First-principles data

LaRhNiSnSb (P4/nmm)
functional: SevenNet-l3i5 (machine-learned potential)
remark: without LO-TO splitting
maximum zone-center phonon frequency (no LO-TO splitting): 210 cm⁻¹

Mg₃Y₃Rh₂Zn (P6̄2m)
functional: DFT-PBEsol
remark: without LO-TO splitting
maximum zone-center phonon frequency (no LO-TO splitting): 277 cm⁻¹

La2Ru2Al (Immm)
functional: DFT-PBEsol
remark: without LO-TO splitting
maximum zone-center phonon frequency (no LO-TO splitting): 343 cm⁻¹

LaYAu4 (P4/mmm)
functional: DFT-PBEsol
remark: without LO-TO splitting
maximum zone-center phonon frequency (no LO-TO splitting): 176 cm⁻¹

Mg₂AgGaS₄ (I4̄2m)
functional: DFT-PBEsol
remark: without LO-TO splitting
maximum zone-center phonon frequency (no LO-TO splitting): 354 cm⁻¹

TiIrAu (C2/m)
functional: DFT-PBEsol
remark: without LO-TO splitting
maximum zone-center phonon frequency (no LO-TO splitting): 296 cm⁻¹

YTi₂Rh₂ (I4/mmm)
functional: DFT-PBEsol
remark: without LO-TO splitting
maximum zone-center phonon frequency (no LO-TO splitting): 288 cm⁻¹

Fe₃CoNi (P4mm)
functional: EAM (force field)
remark: without LO-TO splitting
maximum zone-center phonon frequency (no LO-TO splitting): 294 cm⁻¹

PbSnSSe (Cm)
functional: DFT-PBEsol
remark: without LO-TO splitting
maximum zone-center phonon frequency (no LO-TO splitting): 194 cm⁻¹

TaWMo4Al2 (R-3m)
functional: EAM (force field)
remark: without LO-TO splitting
maximum zone-center phonon frequency (no LO-TO splitting): 271 cm⁻¹

SrNiGeN (P4/nmm)
functional: PET-OMat-S (machine-learned potential)
remark: without LO-TO splitting
maximum zone-center phonon frequency (no LO-TO splitting): 726 cm⁻¹

antifluorite K₂Po
functional: DFT-PBEsol
remark: without LO-TO splitting
maximum zone-center phonon frequency (no LO-TO splitting): 105 cm⁻¹

Ti₅Co₄Cu (P4/mmm)
functional: DFT-PBEsol
remark: without LO-TO splitting
maximum zone-center phonon frequency (no LO-TO splitting): 297 cm⁻¹

Nb₂VC₂ (C2/m)
functional: DFT-PBEsol
remark: without LO-TO splitting
maximum zone-center phonon frequency (no LO-TO splitting): 723 cm⁻¹

Cu2In2Sb (C2/m)
functional: PET-MAD-S 1.6 (machine-learned potential)
remark: without LO-TO splitting
maximum zone-center phonon frequency (no LO-TO splitting): 214 cm⁻¹

SrMg₅In₂ (Immm)
functional: PET-OMat-S (machine-learned potential)
remark: doubtful: it relaxed to a cell whose proportions differ from the given one's by over 8%; without LO-TO splitting
maximum zone-center phonon frequency (no LO-TO splitting): 253 cm⁻¹